Task: estimate the r2SCAN result for Ti4Fe3Co (Pmmm).
Answer: Drude plasma energy ħΩ_p 4.16 eV, Fermi-surface rms average of v_F 4.45 ×10⁵ m/s, ρ·λ 13.6 ×10⁻¹⁶ Ω m², ħω_p,min 3.88 eV, Drude plasma energy (maximum over directions) 4.44 eV and best-axis ρλ 12.2 ×10⁻¹⁶ Ω m²

Q: What does r2SCAN give for orthorhombic ZnCu₂ (Cmcm)?
A: The Drude plasma energy ħΩ_p is 8.76 eV, the Fermi-surface rms average of v_F is 11.9 ×10⁵ m/s, the ρ·λ is 7.80 ×10⁻¹⁶ Ω m², the ħω_p,min is 8.14 eV, the Drude plasma energy (maximum over directions) is 9.77 eV and the best-axis ρλ is 6.23 ×10⁻¹⁶ Ω m².

Task: estimate the r2SCAN result for monoclinic Zn₂RhLa₈ (C2/m).
Answer: Drude plasma energy ħΩ_p 2.28 eV, Fermi-surface rms average of v_F 2.70 ×10⁵ m/s, ρ·λ 27.7 ×10⁻¹⁶ Ω m², ħω_p,min 1.94 eV, Drude plasma energy (maximum over directions) 2.59 eV and best-axis ρλ 21.5 ×10⁻¹⁶ Ω m²

Task: estimate the r2SCAN result for tetragonal Zn₄MgY₅ (P4/mmm).
Answer: Drude plasma energy ħΩ_p 3.09 eV, Fermi-surface rms average of v_F 2.93 ×10⁵ m/s, ρ·λ 17.7 ×10⁻¹⁶ Ω m², ħω_p,min 2.75 eV, Drude plasma energy (maximum over directions) 3.24 eV and best-axis ρλ 16.0 ×10⁻¹⁶ Ω m²